Simulation summary

1. Mn3FePb2F12 in C2: PBE0 total magnetic moment per atom 1.06 μB/atom
2. tetragonal In<sub>5</sub>Ru<sub>4</sub>Fe in P4/mmm, no. 123: PBEsol+SOC total magnetic moment per atom 0.23 μB/atom
3. monoclinic strontium iron niobate (Sr<sub>2</sub>FeNbO<sub>6</sub>) in C2/m, no. 12, -1.2% uniaxial strain along [010]: DFT-r2SCAN (remark: not the ground state) total magnetic moment per atom 0.50 μB/atom
4. trigonal H<sub>2</sub>NiO<sub>2</sub> in P-3m1, no. 164: rev-vdW-DF2 total magnetic moment per atom 0.40 μB/atom
5. Mn4N in Pm-3m, +0.8% uniaxial strain along [111]: DFT-HSE06 total magnetic moment per atom 3.07 μB/atom [expt.: unstrained Mn4N (Pm-3m): saturation moment per atom = 0.2 μB]
6. BiVCl6 in R-3, +2% uniaxial strain along [0001], other dimensions held: BEEF-vdW total magnetic moment per atom 0.25 μB/atom
7. tetragonal Ir<sub>2</sub>FeHf<sub>3</sub> in P4/mmm, no. 123, -1.2% biaxial strain in the (001) plane: SOGGA (remark: doubtful) total magnetic moment per atom 0.16 μB/atom
8. tetragonal AuAgNi<sub>6</sub> in P4/mmm, no. 123, spins ferromagnetic: rVV10+SOC total magnetic moment per atom 0.38 μB/atom
9. monoclinic C<sub>14</sub>H<sub>24</sub>N<sub>2</sub>NiO<sub>15</sub>P<sub>4</sub> in C2/c, no. 15, at 1.5 GPa: rVV10 total magnetic moment per atom 0.03 μB/atom
10. cubic AlAu<sub>4</sub>U in F-43m, no. 216: HISS total magnetic moment per atom 0.51 μB/atom
11. cubic titanium ditelluride (TiTe<sub>2</sub>) in Pa-3, no. 205: rev-vdW-DF2 total magnetic moment per atom 0.06 μB/atom
12. tetragonal Zn<sub>6</sub>NbMn in P4/mmm, no. 123: HSE12s total magnetic moment per atom 0.43 μB/atom
13. rhombohedral FeSrSb<sub>2</sub>O<sub>6</sub> in R3, no. 146: HSE12s total magnetic moment per atom 0.40 μB/atom
14. tetragonal Pd<sub>6</sub>MnZr in P4/mmm, no. 123, on the lattice of TaMnPd6: PBEsol+SOC total magnetic moment per atom 0.52 μB/atom
15. orthorhombic rhenium tetrachloride (ReCl<sub>4</sub>) in Cmmm, no. 65: rev-vdW-DF2 total magnetic moment per atom 0.00 μB/atom
16. rhombohedral ZrFeBiSrO<sub>6</sub> in R3, no. 146: optB88-vdW+U (remark: not the ground state) total magnetic moment per atom 0.50 μB/atom